First-principles data

formula, space group, theory, result
Ca3PI3 (110), "I4132, #214", r2SCAN meta-GGA, surface energy 0.29 J/m2
SrYRh4, F-43m, r2SCAN meta-GGA, ΔEf -0.51 eV/atom
tetragonal Sr2ZnMoO6, -, r2SCAN meta-GGA, ρ 5.79 g/cm³; formation energy with respect to competing phases 2 meV per atom; E_coh 5.35 eV/atom
Ti8N5, "P-4m2, #115", r2SCAN meta-GGA, bulk modulus B 220 GPa